First-principles data

formula; space group; theory; rigidity modulus [GPa]; Young modulus [GPa]; observed
Sc12MgNi6; Im-3, no. 204; r²SCAN; 24; 65; -
rock salt ZrSe; Fm-3m, no. 225; r²SCAN; 37; 100; -
TlTmTe2; R-3m; r²SCAN; 22; 54; -
Li2SnSe3; Cc; r²SCAN+rVV10; 12; 33; -
LiTi3N4; Cmmm; r²SCAN; 192; 457; -
In3SbSe2; I4/mmm; r²SCAN+rVV10; 29; 74; -
GaTe; R3m, no. 160; r²SCAN+D4; 16; 40; -
YHf3N4; P6_3/mmc, no. 194; r²SCAN; 163; 400; -
RbAlF4; Pmmn; r²SCAN; 35; 85; -
wurtzite LiCl; -; r²SCAN+rVV10; 9; 24; "LiCl (NaCl structure, Fm-3m): Young's modulus = 47.97 GPa (polycrystal, 298 K, Voigt-Reuss-Hill average of single-crystal constants, from single-crystal elastic constants); LiCl (rock salt, Fm-3m): shear modulus = 19.23 GPa (295 K, Hill average of measured single-crystal constants, ultrasonic pulse)"
CaCuV2O7; P21/c; r²SCAN+U; 22; 53; -
NiRhB; Pnma; r²SCAN; 85; 231; -
LiSn4Se5; C2/m, no. 12; r²SCAN+rVV10; 24; 63; -
MgNi4O8; R-3m; r²SCAN+U; 76; 191; -
BeAs2; I4_122, no. 98; r²SCAN+rVV10; 46; 111; -
RuRhGa2; Fm-3m, no. 225; r²SCAN; 107; 277; -